Simulation summary

With G0W0@ωB97X-D3(BJ)//ωB97X-D3(BJ), we obtain for gaseous ReS2 (name: rhenium disulfide) (remark: not checked against measurements) a binding energy of occupied level 7, counted from the highest, with levels of like energy grouped of 10.8 eV, a binding energy of occupied level 8, counted from the highest, with levels of like energy grouped of 11.4 eV, a binding energy of occupied level 9, counted from the highest, with levels of like energy grouped of 11.5 eV, a binding energy of occupied level 10, counted from the highest, with levels of like energy grouped of 11.6 eV, a binding energy of occupied level 11, counted from the highest, with levels of like energy grouped of 11.9 eV and a binding energy of occupied level 12, counted from the highest, with levels of like energy grouped of 12.1 eV.
With G0W0@ωB97X-D3(BJ)//ωB97X-D3(BJ), we obtain for gaseous Ru(EtCp)Me(CO) (name: carbonyl(ethylcyclopentadienyl)(methyl)ruthenium) (remark: not checked against measurements) a binding energy of occupied level 7, counted from the highest, with levels of like energy grouped of 12.5 eV, a binding energy of occupied level 8, counted from the highest, with levels of like energy grouped of 12.7 eV, a binding energy of occupied level 9, counted from the highest, with levels of like energy grouped of 13.1 eV, a binding energy of occupied level 10, counted from the highest, with levels of like energy grouped of 13.5 eV, a binding energy of occupied level 11, counted from the highest, with levels of like energy grouped of 14.0 eV and a binding energy of occupied level 12, counted from the highest, with levels of like energy grouped of 14.8 eV.
With G0W0@ωB97X-D3(BJ)//ωB97X-D3(BJ), we obtain for gaseous Ir(EtCp)(cod) (name: (1,5-cyclooctadiene)(ethylcyclopentadienyl)iridium) (remark: not checked against measurements) a binding energy of occupied level 7, counted from the highest, with levels of like energy grouped of 10.0 eV, a binding energy of occupied level 8, counted from the highest, with levels of like energy grouped of 10.9 eV, a binding energy of occupied level 9, counted from the highest, with levels of like energy grouped of 12.0 eV, a binding energy of occupied level 10, counted from the highest, with levels of like energy grouped of 12.3 eV, a binding energy of occupied level 11, counted from the highest, with levels of like energy grouped of 12.4 eV and a binding energy of occupied level 12, counted from the highest, with levels of like energy grouped of 12.7 eV.
With G0W0@ωB97X-D3(BJ)//ωB97X-D3(BJ), we obtain for gaseous Nb(SH)4 (name: tetrakis(sulfanyl)niobium) (remark: not checked against measurements) a binding energy of occupied level 7, counted from the highest, with levels of like energy grouped of 11.3 eV, a binding energy of occupied level 8, counted from the highest, with levels of like energy grouped of 11.5 eV, a binding energy of occupied level 9, counted from the highest, with levels of like energy grouped of 14.0 eV, a binding energy of occupied level 10, counted from the highest, with levels of like energy grouped of 14.3 eV, a binding energy of occupied level 11, counted from the highest, with levels of like energy grouped of 14.6 eV and a binding energy of occupied level 12, counted from the highest, with levels of like energy grouped of 22.1 eV.
Calculations on gaseous Si(nBu)F3 (name: butyltrifluorosilane) with G0W0@ωB97X-D3(BJ)//ωB97X-D3(BJ) yield a binding energy of occupied level 7, counted from the highest, with levels of like energy grouped of 15.3 eV, a binding energy of occupied level 8, counted from the highest, with levels of like energy grouped of 15.3 eV, a binding energy of occupied level 9, counted from the highest, with levels of like energy grouped of 15.8 eV, a binding energy of occupied level 10, counted from the highest, with levels of like energy grouped of 15.8 eV, a binding energy of occupied level 11, counted from the highest, with levels of like energy grouped of 16.6 eV and a binding energy of occupied level 12, counted from the highest, with levels of like energy grouped of 16.8 eV.
With G0W0@ωB97X-D3(BJ)//ωB97X-D3(BJ), we obtain for gaseous SO2Cl (name: chlorodioxosulfur) (remark: not checked against measurements) a binding energy of occupied level 7, counted from the highest, with levels of like energy grouped of 14.2 eV, a binding energy of occupied level 8, counted from the highest, with levels of like energy grouped of 14.4 eV, a binding energy of occupied level 9, counted from the highest, with levels of like energy grouped of 16.8 eV, a binding energy of occupied level 10, counted from the highest, with levels of like energy grouped of 16.9 eV, a binding energy of occupied level 11, counted from the highest, with levels of like energy grouped of 17.3 eV and a binding energy of occupied level 12, counted from the highest, with levels of like energy grouped of 17.6 eV.
Calculations on gaseous TiF4(OH2) (name: aquatetrafluorotitanium) with G0W0@ωB97X-D3(BJ)//ωB97X-D3(BJ) (remark: not checked against measurements) yield a binding energy of occupied level 7, counted from the highest, with levels of like energy grouped of 16.4 eV, a binding energy of occupied level 8, counted from the highest, with levels of like energy grouped of 17.4 eV, a binding energy of occupied level 9, counted from the highest, with levels of like energy grouped of 20.9 eV, a binding energy of occupied level 10, counted from the highest, with levels of like energy grouped of 34.4 eV and a binding energy of occupied level 11, counted from the highest, with levels of like energy grouped of 36.0 eV.
With G0W0@ωB97X-D3(BJ)//ωB97X-D3(BJ), we obtain for gaseous Cu(NMe2)2 (name: bis(dimethylamido)copper) (remark: not checked against measurements) a binding energy of occupied level 7, counted from the highest, with levels of like energy grouped of 9.9 eV, a binding energy of occupied level 8, counted from the highest, with levels of like energy grouped of 10.2 eV, a binding energy of occupied level 9, counted from the highest, with levels of like energy grouped of 10.5 eV, a binding energy of occupied level 10, counted from the highest, with levels of like energy grouped of 10.8 eV, a binding energy of occupied level 11, counted from the highest, with levels of like energy grouped of 11.3 eV and a binding energy of occupied level 12, counted from the highest, with levels of like energy grouped of 12.6 eV.